According to r2SCAN, a Si-for-Sb substitution (Si_Sb) (4-fold site) in LaCuPdSb2 in Cmme (1 out of 12) has a density of electronic states g(E) within roughly 0.4 eV on either side of the Fermi level of 0.399 states/eV per atom.